rutile TiO2 with 1 Zr for Ti in 8 formula units, (110) film clamped to the lattice of IrO2, space group P1, the ideal rutile cell's axes a ≤ b, single domain at 0 K and fixed strain | r2SCAN+rVV10 with PBEsol's Born charges and ε∞ (remark: this method missed its lab check; for one orientation of the dopants; seems to include a switch that may be irreversible; the cell is polar, so this may be a frozen ferroelectric's response; r2SCAN+rVV10 missed a lab check of how strain shifts anatase's soft mode; undoped rutile TiO2 comes out much too soft) | polarization induced by 1 MV/cm (normal to the film, in the softer sense) 27.25 μC/cm² | energy density stored at 1 MV/cm (normal to the film, in the softer sense) 10.36 J/cm³
La/Al co-doped SrTiO3 perovskite (1 La replacing Sr and 1 Al replacing Ti per 4 f.u.), lowest arrangement found, (001) film clamped to the lattice of SrRuO3, space group P1, pseudocubic axes a ≤ b, single domain at 0 K and fixed strain | r2SCAN+rVV10 with PBEsol's Born charges and ε∞ (remark: this method missed its lab check; for one orientation of the dopants; the cell is polar, so this may be a frozen ferroelectric's response; r2SCAN+rVV10 missed a lab check of how strain shifts anatase's soft mode; omits the quantum motion that keeps real SrTiO3 non-polar) | polarization induced by 1 MV/cm (normal to the film, in the softer sense) 4.92 μC/cm² | energy density stored at 1 MV/cm (normal to the film, in the softer sense) 2.46 J/cm³
rutile TiO2 with 2 Al_Ti and 1 V_O per 8-f.u. cell, film orientation: (001), biaxial strain: +2%, space group: Cm, configuration: lowest in energy found, axes: ideal rutile with a ≤ b, conditions: single domain, 0 K, fixed strain | PBEsol (remark: the same calculation in r2SCAN+rVV10 missed its lab check; the cell is polar, so this may be a frozen ferroelectric's response; r2SCAN+rVV10 missed a lab check of how strain shifts anatase's soft mode; undoped rutile TiO2 comes out much too soft) | polarization induced by 1 MV/cm (normal to the film, in the softer sense) 8.03 μC/cm² | energy density stored at 1 MV/cm (normal to the film, in the softer sense) 4.04 J/cm³
perovskite cell of 4 SrTiO3 units with 1 of its titanium atoms replaced by zirconium, monodomain P1 phase in a (001) film, misfit strain um = +1%, pseudocubic axes a ≤ b, constant-strain conditions, T = 0 K | r2SCAN+rVV10 with PBEsol's Born charges and ε∞ (remark: this method missed its lab check; for one orientation of the dopants; seems to include a switch that may be irreversible; the cell is polar, so this may be a frozen ferroelectric's response; r2SCAN+rVV10 missed a lab check of how strain shifts anatase's soft mode; omits the quantum motion that keeps real SrTiO3 non-polar) | polarization induced by 1 MV/cm (normal to the film, in the softer sense) 26.70 μC/cm² | energy density stored at 1 MV/cm (normal to the film, in the softer sense) 8.86 J/cm³
rutile TiO2 with 2 La for Ti and 1 O vacancy in 8 formula units, lowest arrangement found, (110) film clamped to the lattice of SnO2, space group P1, the ideal rutile cell's axes a ≤ b, single domain at 0 K and fixed strain | PBEsol (remark: the same calculation in r2SCAN+rVV10 missed its lab check; the rutile cell is probably only metastable; the rutile cell is partly reconstructed; functionals disagree on how polar it is; for one orientation of the dopants; r2SCAN+rVV10 missed a lab check of how strain shifts anatase's soft mode; undoped rutile TiO2 comes out much too soft) | polarization induced by 1 MV/cm (normal to the film, in the softer sense) 1.26 μC/cm² | energy density stored at 1 MV/cm (normal to the film, in the softer sense) 0.63 J/cm³
rutile TiO2 with 2 Al for Ti and 1 O vacancy in 16 formula units, lowest arrangement found, (100) film at 0% biaxial strain, space group Cm, the ideal rutile cell's axes, single domain at 0 K and fixed strain | PBEsol (remark: the same calculation in r2SCAN+rVV10 missed its lab check; functionals give different space groups; r2SCAN+rVV10 missed a lab check of how strain shifts anatase's soft mode; undoped rutile TiO2 comes out much too soft) | polarization induced by 1 MV/cm (normal to the film, in the softer sense) 9.63 μC/cm² | energy density stored at 1 MV/cm (normal to the film, in the softer sense) 4.68 J/cm³
rutile-structured TiO2, monodomain P1 film, (101) orientation, epitaxially clamped to MoO2, axes of the rutile aristotype, constant-strain response at 0 K | r2SCAN+rVV10 with PBEsol's Born charges and ε∞ (remark: this method missed its lab check; r2SCAN+rVV10 missed a lab check of how strain shifts anatase's soft mode; undoped rutile TiO2 comes out much too soft) | polarization induced by 1 MV/cm (normal to the film, in the softer sense) 11.17 μC/cm² | energy density stored at 1 MV/cm (normal to the film, in the softer sense) 5.62 J/cm³
perovskite cell of 4 SrTiO3 units with 3 of its strontium atoms replaced by barium, lowest arrangement found, (001) film at -1% biaxial strain, space group P4mm, pseudocubic axes a ≤ b, single domain at 0 K and fixed strain | LDA (remark: the same calculation in r2SCAN+rVV10 missed its lab check; functionals give different space groups; for one orientation of the dopants; the cell is polar, so this may be a frozen ferroelectric's response; r2SCAN+rVV10 missed a lab check of how strain shifts anatase's soft mode; omits the quantum motion that keeps real SrTiO3 non-polar) | polarization induced by 1 MV/cm (normal to the film, in the softer sense) 4.63 μC/cm² | energy density stored at 1 MV/cm (normal to the film, in the softer sense) 2.45 J/cm³